Hf2Ni2PbSi (P-4m2, no. 115) by SevenNet-0 (machine-learned potential) -> mixing energy relative to HfNiSi and HfNiPb in the F-43m structure 31.08 meV atom⁻¹